First-principles data

Calculations on the gas-phase ion-pair formation e⁻ + B(NCO)3 → B(NCO)2⁺ + NCO⁻ + e⁻ with ωB97M-V//ωB97X-D3(BJ) (remark: not checked against measurements) yield a minimum energy thermochemically required for the reaction at 0 K of 8.69 eV.
Calculations on the gas-phase dissociative electron attachment e⁻ + LuOF → LuO⁻ + F with ωB97M-V//ωB97X-D3(BJ) (remark: not checked against measurements) yield a minimum energy thermochemically required for the reaction at 0 K of 4.11 eV.
Calculations on the gas-phase electron-impact dissociative ionization e + GeHBr₂ → GeHBr⁺ + Br + 2e with ωB97M-V//ωB97X-D3(BJ) (remark: not checked against measurements) yield a minimum energy thermochemically required for the reaction at 0 K of 11.10 eV.
Calculations on the gas-phase dissociative ionization e⁻ + n-C4H10 → nBu + H⁺ + 2 e⁻ (parent molecule: butane) with B2GP-PLYP-D3(BJ)//ωB97X-D3(BJ) (remark: this method's mean absolute error is over its lab check's limit) yield a minimum energy thermochemically required for the reaction at 0 K of 17.78 eV.
Calculations on the gas-phase ion-pair formation e⁻ + HfPhCl3 → HfPhCl2⁺ (rearranged) + Cl⁻ + e⁻ with ωB97M-V//ωB97X-D3(BJ) (remark: not checked against measurements) yield a minimum energy thermochemically required for the reaction at 0 K of 8.44 eV.
With CCSD(T)//ωB97X-D3(BJ), we obtain for F⁻ formation from gaseous SiF₂(OH)₂ by electron-induced ion-pair dissociation, leaving SiF(OH)₂⁺ (remark: not checked against measurements) a minimum energy thermochemically required for the reaction at 0 K of 11.18 eV.
Calculations on the gas-phase dissociative electron attachment e⁻ + LaH(OMe)2 → La(OMe)2 + H⁻ with r2SCAN-D4//ωB97X-D3(BJ) (remark: not checked against measurements) yield a minimum energy thermochemically required for the reaction at 0 K of 1.99 eV.
With B2GP-PLYP-D3(BJ)//ωB97X-D3(BJ), we obtain for the gas-phase dissociative ionization e⁻ + PbOF2 → PbOF + F⁺ + 2 e⁻ (remark: not checked against measurements) a minimum energy thermochemically required for the reaction at 0 K of 19.55 eV.
With PBE0-D3(BJ)//ωB97X-D3(BJ), we obtain for electron ionization of gaseous Sn(SiH₃)₂ with neutral loss of Sn(SiH₃) to leave SiH₃⁺ and 2 free electrons (remark: not checked against measurements) a minimum energy thermochemically required for the reaction at 0 K of 10.42 eV.
Calculations on O⁻ formation from gaseous SeOF₄ by electron-induced ion-pair dissociation, leaving SeF₄⁺ with B2GP-PLYP-D3(BJ)//ωB97X-D3(BJ) (remark: not checked against measurements) yield a minimum energy thermochemically required for the reaction at 0 K of 12.86 eV.
Calculations on the gas-phase dissociative electron attachment e⁻ + TiCl2(NMe2)2 → TiCl2(NMe2) + NMe2⁻ with B2GP-PLYP-D3(BJ)//ωB97X-D3(BJ) (remark: not checked against measurements) yield a minimum energy thermochemically required for the reaction at 0 K of 2.96 eV.
With B2GP-PLYP-D3(BJ)//ωB97X-D3(BJ), we obtain for the gas-phase dissociative electron attachment e⁻ + TiCp(NMe2) → Ti(NMe2)⁻ + Cp (remark: not checked against measurements) a minimum energy thermochemically required for the reaction at 0 K of 3.77 eV.
With ωB97M-V//ωB97X-D3(BJ), we obtain for the gas-phase dissociative electron attachment e⁻ + ZrCp(NMe2) → ZrCp + NMe2⁻ (remark: not checked against measurements; a ground state's spin is unsure) a minimum energy thermochemically required for the reaction at 0 K of 3.35 eV.
With r2SCAN-D4//ωB97X-D3(BJ), we obtain for O⁻ formation from gaseous AlOBr by electron-induced ion-pair dissociation, leaving AlBr⁺ (remark: not checked against measurements) a minimum energy thermochemically required for the reaction at 0 K of 11.89 eV.
With CCSD(T)//ωB97X-D3(BJ), we obtain for the gas-phase dissociative electron attachment e⁻ + W(CO)(NH3) → W(NH3)⁻ (as loosely held pieces) + CO (remark: not checked against measurements) a minimum energy thermochemically required for the reaction at 0 K of 1.13 eV.
With ωB97M-V//ωB97X-D3(BJ), we obtain for the gas-phase dissociative ionization e⁻ + AlH(iBu) → Al(iBu)⁺ + H + 2 e⁻ (remark: not checked against measurements) a minimum energy thermochemically required for the reaction at 0 K of 9.06 eV.
With PBE0-D3(BJ)//ωB97X-D3(BJ), we obtain for the gas-phase dissociative electron attachment e⁻ + SnMe3(OSiMe3) → SnMe2(OSiMe3) + CH3⁻ (remark: not checked against measurements) a minimum energy thermochemically required for the reaction at 0 K of 2.94 eV.
Calculations on the loss of O⁻ from SO₂Cl on gas-phase electron attachment to leave neutral SOCl with B2GP-PLYP-D3(BJ)//ωB97X-D3(BJ) (remark: not checked against measurements) yield a minimum energy thermochemically required for the reaction at 0 K of 2.17 eV.
With r2SCAN-D4//ωB97X-D3(BJ), we obtain for the gas-phase dissociative ionization e⁻ + SiHMe3 → SiHMe2 + CH3⁺ + 2 e⁻ (remark: not checked against measurements) a minimum energy thermochemically required for the reaction at 0 K of 13.72 eV.
Calculations on non-resonant production of the Cr⁺/Br⁻ ion pair by electron impact on gaseous CrBr with PBE0-D3(BJ)//ωB97X-D3(BJ) (remark: not checked against measurements) yield a minimum energy thermochemically required for the reaction at 0 K of 7.02 eV.
Calculations on the gas-phase electron-impact dissociative ionization e + SF₄ → SF₃⁺ + F + 2e with CCSD(T)//ωB97X-D3(BJ) (remark: not checked against measurements) yield a minimum energy thermochemically required for the reaction at 0 K of 12.29 eV.
Calculations on the gas-phase ion-pair formation e⁻ + RhMe2 → RhMe⁺ + CH3⁻ + e⁻ with PBE0-D3(BJ)//ωB97X-D3(BJ) (remark: not checked against measurements) yield a minimum energy thermochemically required for the reaction at 0 K of 10.29 eV.
Calculations on the gas-phase dissociative ionization e⁻ + NHtBu → NtBu⁺ (rearranged) + H + 2 e⁻ (parent molecule: tert-butylaminyl radical) with CCSD(T)//ωB97X-D3(BJ) (remark: not checked against measurements) yield a minimum energy thermochemically required for the reaction at 0 K of 9.79 eV.
Calculations on the Br-loss channel forming CHI⁻ in DEA to gaseous CHBrI with PBE0-D3(BJ)//ωB97X-D3(BJ) (remark: not checked against measurements) yield a minimum energy thermochemically required for the reaction at 0 K of 1.49 eV.